optB88-vdW//rev-vdW-DF2 predicts that the reaction CH3OH* → CH2OH* + H* on Ru(0001) precovered with 11.8 F per nm² (1.02 nm² cell) (remark: the same calculation in rev-vdW-DF2 missed its lab check on clean surfaces' barriers; the layer rearranges into a higher form than its reference, and a lower one may exist; the barrier may be too high, as the path starts above the reactants' lowest state) has a reverse activation barrier from the separately adsorbed products of 0.13 eV.
ωB97X-D3(BJ) gives the gas-phase ligand-exchange reaction MoOCl₄ + In(CH₃)₃ → MoO(CH₃)Cl₃ + In(CH₃)₂Cl a reaction entropy change ΔS at 298 K and a pressure of 1 bar of 0.1 J/(mol K) and a reaction zero-point energy change ΔE_ZPE of 6.1 kJ mol⁻¹.
DFT (r2SCAN) predicts that a tellurium dopant on an oxygen site in wurtzite zinc oxide (space group #186) (overall spin moment 0 μB when the defect charge is +4, 1 μB when it is +3, metastable arrangement when it is +3) (remark: the same atoms are lower as another defect; one charge is never the lowest (negative U); an unsure charge correction; one charge would lose its carrier to a band; this method missed its lab check) has a (+3/+4) defect level above the top of the valence band of -0.60 eV and a (+3/+4) defect level below the bottom of the conduction band of 1.86 eV.
ωB97X-D3(BJ) gives the reactant complex (RC) for the ligand-exchange reaction Al(C₂H₅)₂(CH₃) + Zn(C₂H₅)₂ → Al(C₂H₅)₃ + Zn(C₂H₅)(CH₃) in the gas phase (2S+1 = 1) a distance between the Al and C atoms whose bond is broken in the reaction of 2.00 Å, a Mayer bond order of the Al–C bond broken in the reaction of 1.01, a distance between the Zn and C atoms whose bond is broken in the reaction of 2.05 Å, a Mayer bond order of the Zn–C bond broken in the reaction of 0.74, an Al–C distance (bond formed in the reaction) of 2.29 Å and a MBO of the Al–C bond that forms in the reaction of 0.32.
rev-vdW-DF2 predicts that the reaction Rh(CH2CHCHCH2)(Cp)* → Rh(CH2CHCHCH)(Cp)* + H* on Rh(111) (remark: this method missed its lab check; an adsorbate's ring lies on the surface, and has nearly left its metal; DFT didn't follow the whole path) has an activation energy from the adsorbed reactant of 0.63 eV.
DFT (r2SCAN) predicts that an In atom (bonded to 5 O; 3.85 Å from the defect) at interstitial H (charge -1; as H on metal; nearest metals In at 1.7 Å, In at 1.8 Å, In at 2.7 Å, Zn at 3.4 Å and Zn at 3.6 Å) in amorphous In-Zn-O with In:Zn = 5:1 (remark: not checked against measurements; a learned potential made the glass; usually not the lowest form at this charge; without the cell's charged background, about 0.2 eV higher per unit of positive charge; with the core hole its sign may differ) has an initial-state ΔBE(In 1s) vs. the In mean in the defect-free film of -0.22 eV and a ΔEB(In 1s, initial state) with respect to the same site in the defect-free cell of 0.00 eV.
r2SCAN+rVV10 predicts that InMe3 adsorbed on Ge(111), with one H on each top Ge atom (coverage 0.80 per nm², reacted: split into InC2H6 (on Ge) and CH4 (with H from the surface, unbound), 1 In-C bond opened) (remark: not checked against measurements; other products may be lower) has a reactive adsorption energy from the gas (negative if exothermic) of -1.64 eV.
PW6B95-D3(BJ)//ωB97X-D3(BJ) gives the reactant complex of the gas-phase abstraction Ir(Me-amd)(CO)2 + Cl → Ir(CH3NC(CH2)NCH3)(CO)2 + HCl (doublet; Me-amd: N,N'-dimethylacetamidinate) (remark: not checked against measurements) a ΔH_298 with respect to the isolated reactants of -177.2 kJ mol⁻¹.